First-principles data

compound  symmetry  case  method  remark  length of the most stretched Zr–C bond at 17.5% shear strain [Å]  length of the most stretched Zr–C bond at 21% shear strain [Å]  length of the most stretched Zr–C bond at 24.5% shear strain [Å]  length of the most stretched Zr–C bond at 28% shear strain [Å]  length of the most stretched Zr–C bond at 31.5% shear strain [Å]  length of the most stretched Zr–C bond at 35% shear strain [Å]
ZrC  #225  (111)[11$\bar{2}$] shear loading, all other σ$_{ij}$ = 0  r2SCAN  past the first instability in r2SCAN  2.479  2.510  2.543  2.577  2.613  2.651